Computed values

[r2SCAN+rVV10] C9H11ClN2O (space group P-1): hole mass (at 13° from a) = 1.2 m_e, hole mass (at 13° from [011]) = 1.9 m_e